Calculated properties

DD-PBE0 on HSE06 geometries gives interstitial H next to interstitial H in rutile TiO2 in P42/mnm, No. 136 (charge +1, spin 1/2, about C1 symmetry, nucleus: Ti with 6 O at 1.87 to 2.03 Å, 2.87 Å from the atom with the most spin) (remark: not checked against measurements; this charge is never the stable one) a ⁴⁷Ti quadrupolar coupling constant of 18.0 MHz.